| Formula | Space group | System | Functional | Result |
|---|---|---|---|---|
| Ca-In-Pb compound CaIn2Pb2 | Cmmm | - | r2SCAN+rVV10 | net magnetization 0.0 μB per atom |
| Ag3FeSc3RhO9 | Pmm2 | - | r2SCAN+U | largest atom-resolved magnetic moment 3.73 Bohr magnetons; saturation magnetization 0.00 T; energy gain of the FM state over the most stable alternative spin configuration -277 meV per magnetic atom |
| barium manganese zinc phosphide BaMnZnP2 | P4_2/mmc | transition: Néel | r2SCAN fit to orders | Weiss temperature θ from a fit to spin-configuration energies -1216 K; magnon bandwidth W from a fit to the energies of magnetic configurations 120 meV; magnon velocity from energy mapping 47.4 km/s |
| silver tantalum chloride AgTaCl7 | P2_1/m | - | r2SCAN+rVV10 | density ρ 3.77 g/cc; energy above the convex hull of competing phases 30 meV atom⁻¹; cohesive energy per atom 3.56 eV per atom |